FrLiCm2O4 [Cmcm] by r²SCAN -> electron effective mass along the a axis 0.40 m0, me* along c 1.2 m0, electron effective mass along the b axis 1.5 m0
Fe8Ti4GeSi3 [R-3m] by r²SCAN -> me* in the ab plane 2.1 m0, me* along c 2.1 m0